DFT results

crystal, symmetry, system, method, remark, result
alpha-quartz O2Si, -, "zirconium-vacancy pair (ZrSi–VO), charge +1, spin 1/2, about C1 symmetry, nucleus: O with 2 Si at 1.59 to 1.64 Å, 1.59 Å from the atom with the most spin", DD-PBE0 on HSE06 geometries, this charge is never the stable one, isotropic ¹⁷O hyperfine coupling a -54.3 MHz; axial ¹⁷O hyperfine coupling b (A∥ = a + 2b) -9.37 MHz; quadrupole coupling eQVzz/h of ¹⁷O -5.23 MHz; net spin on the atom (in its Voronoi cell) 0.061 electrons
gaseous WO2, -, 10 Pa in 100 Pa of N2, unimolecular rate theory on ωB97M(2)//PBE0-D3(BJ), the same calculation in ωB97M-V missed its lab check on main-group rates; spin-orbit coupling is treated only roughly; a ground state's spin is unsure, log10 of an upper bound on the total one-step unimolecular decomposition rate in s⁻¹ (100 °C) -82.9; log10 of an upper bound on the total one-step unimolecular decomposition rate in s⁻¹ (200 °C) -63.3; log10 of an upper bound on the total one-step unimolecular decomposition rate in s⁻¹ (300 °C) -50.6; log10 of an upper bound on the total one-step unimolecular decomposition rate in s⁻¹ (400 °C) -41.6
Σ5 (310)[001] symmetric tilt grain boundary in fluorite CoSi2, -, -, PBEsol, not checked against measurements; may include another fault beside the boundary; a lower structure may exist, work of separation 3.69 J/m²
Si3H8 adsorbed on Si-terminated TaSi2(10-12) precovered with 9.2 Cl per nm², -, 1.53 nm² cell, rev-vdW-DF2, "may include a further rebuilding of the surface; the layer is metastable; a rough estimate, and no saddle; the path's top lies elsewhere", "energy to press the molecule through the layer, relative to the gas 1.58 eV"
unsupported 8-cation-layer ZrO2 (112) slab cleaved from the tetragonal P42/nmc phase, -, "indexed on a 3.6 × 3.6 × 5.2 Å cell, with 1 × (O replaced by 2 Cl) on each face per 37 Å² cell", r²SCAN+rVV10, not checked against measurements; it may have no barrier to the lower form; only metastable, "effective coordination number in cation layer 1 (counted from the surface, mean of both faces) 5.8; effective coordination number in cation layer 2 (counted from the surface, mean of both faces) 6.2; effective coordination number in cation layer 3 (counted from the surface, mean of both faces) 6.7; effective coordination number in cation layer 4 (counted from the surface, mean of both faces) 6.5"
amorphous Ga2O3 (a-Ga2O3), -, "Ga atom (bonded to 5 O; 2.62 Å from the defect) at interstitial H (charge -1; as a hydroxyl; nearest metals Ga at 2.6 Å, Ga at 2.6 Å, Ga at 2.8 Å, Ga at 2.8 Å and Ga at 2.9 Å)", r²SCAN, "not checked against measurements; a learned potential made the glass; metals trap two of the electrons, and in HSE06 such forms are almost never as stable as charge +1; without the cell's charged background, about 0.2 eV higher per unit of positive charge; with the core hole its sign may differ", initial-state Ga 1s binding-energy shift (relative to its element's mean in the defect-free film) -0.04 eV; initial-state Ga 1s binding-energy shift (relative to the same atom without the defect) 0.11 eV
the reaction AlClF* → AlCl* + F* on Al-terminated Al3Ta(110), -, -, harmonic transition-state theory on r²SCAN+rVV10//rev-vdW-DF2, the same calculation in rev-vdW-DF2 missed its lab check on barriers, "log10 of the forward rate constant in s⁻¹ (200 °C) 4.7; log10 of the forward rate constant in s⁻¹ (300 °C) 6.3; log10 of the forward rate constant in s⁻¹ (400 °C) 7.4; log10 of the backward rate constant in s⁻¹ (300 °C, per site at unit coverages) 13.1"
the reaction H2O* + I* → HI* + OH* on Co(0001), -, -, harmonic transition-state theory on rev-vdW-DF2, this method missed its lab check on barriers, "log10 of the forward rate constant in s⁻¹ (200 °C, per site at unit coverages) -3.3; log10 of the forward rate constant in s⁻¹ (300 °C, per site at unit coverages) -0.6; log10 of the forward rate constant in s⁻¹ (400 °C, per site at unit coverages) 1.3; log10 of the backward rate constant in s⁻¹ (300 °C, per site at unit coverages) 11.4"
Σ7 (111) twist grain boundary in diamond-cubic C, -, -, HSE06, not checked against measurements, grain boundary energy 3.352 J/m²
a-Al2O3 (7.2 OH/nm²), -, "Mo(CO)6 adsorbed on a full inhibitor layer of 1,2,4-triazole (bound by triazole + OH* → C2H2N3* + H2O; 2.7 per nm²), less one molecule per cell,, 1.11 nm² cell, gas at 10 Pa", transition-state theory on rev-vdW-DF2//r²SCAN+rVV10, not checked against measurements; one patch of a glass that a learned potential made; the slab has a lower form; with estimated vibrations, "log10 of the equilibrium fractional coverage by the intact molecule, ignoring reactions (250 °C) -8.8"
diamond cubic Si, No. 227, "gold-indium pair (AuSi–InSi), net spin 1 μB at charge +1 and 2 μB at charge 0", r²SCAN, the spin is unsure; depends on the cell's size; this method missed its lab check, transition level above valence band (+1/0) 0.12 eV; transition level below conduction band (+1/0) 0.66 eV
V_O defect in the interface region of a-HfO2 on a-InGaZn4O7, -, "4.3 Å into the amorphous HfO2 from interface 1, at a site bonded to 3 Hf, Fermi level at the VBM of amorphous InGaZn4O7, against O2 molecules", HISS, one site in one model; not converged with the cell's size; a lower structure may be missing; not checked against measurements, formation energy (charge +2) -3.22 eV
tetragonal CaGaN, No. 129, r2SCAN structure, LAK + Boltzmann transport with a constant mean free path, not checked against measurements, "transverse orbital magnetoresistance Δρ/ρ (averaged over three axes, with field times mean free path at 100 T nm) 0.46 %; transverse orbital magnetoresistance Δρ/ρ (averaged over three axes, with field times mean free path at 1000 T nm) 24 %; longitudinal orbital magnetoresistance Δρ/ρ (averaged over three axes, with field times mean free path at 100 T nm) 0.12 %; longitudinal orbital magnetoresistance Δρ/ρ (averaged over three axes, with field times mean free path at 1000 T nm) 3.2 %"
amorphous Si3N4 with 4.3×10¹⁴ cm⁻² NH2 and 4.3×10¹⁴ cm⁻² NH, -, "reaction N-H* + SiH3(nBu) → N-SiH2(nBu)* + H2 (SiH3(nBu) = butylsilane), 1.16 nm² cell, gas at 10 Pa", transition-state theory on ωB97M-V//r²SCAN+rVV10, not checked against measurements; its edge-sharing tetrahedra may be unusually reactive; one patch of a glass that a learned potential made; the slab has a lower form, log10 of the rate constant of desorption of the gaseous product in s⁻¹ (250 °C) 12.8
melt-quenched amorphous InGaZnO4 (quench rate 3 K/ps), -, "In atom (bonded to 5 O; 3.84 Å from the defect) at interstitial H (charge -1; as H on metal; nearest metals Zn at 1.7 Å, In at 1.8 Å, In at 2.8 Å, Ga at 3.3 Å and Zn at 3.5 Å)", r²SCAN, "not checked against measurements; a learned potential made the glass; usually not the lowest form at this charge; without the cell's charged background, about 0.2 eV higher per unit of positive charge; with the core hole its sign may differ", initial-state In 1s binding-energy shift (relative to its element's mean in the defect-free film) 0.35 eV; initial-state In 1s binding-energy shift (relative to the same atom without the defect) -0.20 eV
4H-CSi, No. 186, "iridium substitutional on carbon (IrC), on the 2a site with 4 Si neighbours at a mean 1.89 Å", HSE06, "spin-orbit coupling matters here, and is left out; less sure for a partly filled d or f shell; a charge may not be stable; the host's gap may be too narrow", transition level above valence band (+1/0) 2.53 eV; transition level below conduction band (+1/0) 0.61 eV; transition level above valence band (0/-1) 2.53 eV; transition level below conduction band (0/-1) 0.60 eV
"one Ca atom on a free-standing 1H-MoS2 sheet with a MoS3 vacancy complex cut from the top side, three S neighbours of the missing Mo being absent", -, -, HSE06+rVV10 on r²SCAN+rVV10 geometries, the same calculation in r2SCAN+rVV10 missed its lab check, "binding energy (at its deepest site, against the free atom, positive if bound) 4.22 eV; energy relative to the free atom (at the transition state for passing through) -3.11 eV; energy relative to an adatom on the pristine sheet (at its deepest site) -2.67 eV; energy relative to an adatom on the pristine sheet (at the transition state for passing through) -1.56 eV"
monoclinic HfO2, P21/c, "interstitial Mo, charge +3, spin 1/2, about C1 symmetry, nucleus: O with 1 Mo at 2.03 Å and 3 Hf at 2.14 to 2.22 Å, 2.03 Å from the atom with the most spin", r²SCAN on HSE06 geometries, in a test radical the isotropic part was over 25% off the all-electron value, isotropic ¹⁷O hyperfine coupling a -4.03 MHz; axial ¹⁷O hyperfine coupling b (A∥ = a + 2b) -5.39 MHz
gas-phase reaction Si(CH3)3(OCH(CH2N(CH3)2)(CH3)) → CH3N(CH3)CH2C(CH3)O + SiH(CH3)3, -, -, r²SCAN-D4//PBE0-D3(BJ), the same calculation in ωB97M-V missed its lab check on main-group barriers, activation enthalpy at 298 K (one step) 271.0 kJ/mol
InOCl → InCl + O (gas phase), -, -, r²SCAN-D4//ωB97X-D3(BJ), not checked against measurements, bond dissociation energy at 0 K 2.37 eV
pristine Cu(111), -, "reaction HfCp(NMe2)3 → C11H22HfN3* + H* (by C-H scission; HfCp(NMe2)3 = (cyclopentadienyl)tris(dimethylamido)hafnium) at a full inhibitor layer of butylamine (bound by BuNH2 → C4H10N* + ½ H2; 6.1 per nm²), less one molecule per cell,, 1.48 nm² cell", rev-vdW-DF2//r²SCAN+rVV10, "not checked against measurements; a product has no bond to the surface, and might desorb; a surface atom is drawn up, over an unknown barrier", reaction energy (from the separated reactants to the adsorbed products) 1.57 eV
wz-AlN with a cation-site Y concentration of 33.3%, -, "(0001) film at +2% biaxial strain, one quasi-random Al32Y16N48 cell, single domain", r²SCAN+rVV10, not checked against measurements, elastic constant C11 241 GPa; elastic constant C12 120 GPa; elastic constant C13 114 GPa; elastic constant C33 209 GPa; elastic constant C44 89 GPa
Li-Hf co-doped wurtzite AlN with 12.5% Li and 25% Hf on the cation sites, -, "stress-free, one quasi-random Al30Hf12Li6N48 cell, single domain", r²SCAN+rVV10, not checked against measurements, "piezoelectric constant e33 3.32 C/m²; piezoelectric constant e31 -0.80 C/m²; piezoelectric constant e15 -0.19 C/m²; piezoelectric constant e31,f of a clamped film -3.33 C/m²"
pristine Ru(0001), -, "reaction MeSH → CH3S* + H* (by C-H scission; MeSH = methanethiol), 1.01 nm² cell", RPBE//r²SCAN+rVV10, r2SCAN+rVV10 missed its lab check on barriers, activation barrier (from the adsorbed state) 0.82 eV; transition-state energy (relative to the separated reactants) 0.11 eV